gas-phase reaction HfI(OMe)3 → HfI(OMe)2 + OMe
functional: PBE0-D3(BJ)
R(Hf-O_LG) in the reactant, LG = leaving group: 1.894 Å
summed Wiberg-Mayer bond order to the departing ligand: 1.04
relaxed force constant of the bond that breaks: 436 N/m
sum of Bader atomic charges over the leaving ligand in the reactant: -0.64 e
non-ZPE-corrected dissociation energy to fragments in their unrelaxed geometries: 519 kJ/mol

the gas-phase reaction HfCl2(OiPr)2 → HfCl2(OiPr) + OiPr
functional: PBE0-D3(BJ)
R(Hf-O_LG) in the reactant, LG = leaving group: 1.879 Å
summed Wiberg-Mayer bond order to the departing ligand: 1.10
relaxed force constant of the bond that breaks: 447 N/m
sum of Bader atomic charges over the leaving ligand in the reactant: -0.60 e
non-ZPE-corrected dissociation energy to fragments in their unrelaxed geometries: 538 kJ/mol